Task: estimate the RPBE result for HfTa2Nb3C6 (space group No. 8) (remark: doubtful: it includes the strain energy of another functional's geometry).
Answer: E_form -0.7 eV per atom

Q: What does MACE-MPA-0 (machine-learned potential) give for InGaO3 (space group No. 160)?
A: The E_form is -1.5 eV per atom.

Task: estimate the LDA result for FeGeSi (space group Fmmm) (remark: doubtful: it includes the strain energy of another functional's geometry).
Answer: E_form -0.2 eV per atom

Q: What does SevenNet-l3i5 (machine-learned potential) give for RbKZn2F6 (space group P4/mmm)?
A: The E_form is -2.6 eV per atom.

Q: What does PBE give for VRu5Co4 (space group No. 123) (remark: doubtful: it includes the strain energy of another functional's geometry)?
A: The E_form is 0.2 eV per atom.

Task: estimate the PBE result for Dy2CrBC (space group No. 62).
Answer: E_form -0.1 eV per atom

Task: estimate the PBEsol result for CGeSi4 (space group No. 44).
Answer: E_form 0.2 eV per atom

Task: estimate the r²SCAN result for cubic LaTiO3.
Answer: E_form -3.5 eV per atom